Calculated properties

clean In0.5Ga0.5As(110) slab, etch step *AsH2 + *AsH → *As + AsH3(g) (AsH3 forming from AsH2 and a neighbouring AsH; once the site has reacted with 3 HF), 1.46 nm² cell / RPBE//r2SCAN+rVV10 (remark: not checked against measurements; other bonds change too; the alloy is an ordered stand-in; the initial surface may have a lower form) / reaction energy to separated products at the most favorable site found 0.49 eV
reaction Ir(acac)3* → Ir(acac)2* + acac* on Al/Ir-terminated IrAl(110), acac: acetylacetonate / optB88-vdW//rev-vdW-DF2 (remark: this method puts whole depositions too far uphill) / ΔrE for separately adsorbed species -2.18 eV